Calculated properties

Calculations on Br6Tl3Zr in P21/c with r2SCAN+rVV10 yield a magnetic moment on the zirconium atom of 0.59 Bohr magnetons.
Calculations on TiCoNi2 in I4/mmm with r²SCAN yield a magnetic moment on the titanium atom of -0.35 Bohr magnetons, a magnetic moment on the cobalt atom of 1.51 Bohr magnetons and a magnetic moment on the nickel atom of 0.37 Bohr magnetons.
Calculations on Zr6CrAs2 in P-62m with r²SCAN yield a magnetic moment on the chromium atom of 2.42 Bohr magnetons.
Calculations on C20H28N4NiO14 in P-1 with r2SCAN+rVV10 yield a magnetic moment on the nickel atom of 1.68 Bohr magnetons.